Calculated properties

## Si_Mo at the (112)[1-10] STGB in C11b MoSi2, 1.22 at/nm² of solute
DFT-r2SCAN results
remark: not checked against measurements
minimum E_seg with respect to an equivalent bulk MoSi2 site (negative if bound): -2.81 eV